ordered W₀.₈₇₅Mo₀.₁₂₅ (P4̄m2, tetragonal), +3% [110] uniaxial strain
functional: EAM (force field)
E(ε) − E(0): 14.84 meV atom⁻¹
uniaxial stress (tension positive): 9.688 GPa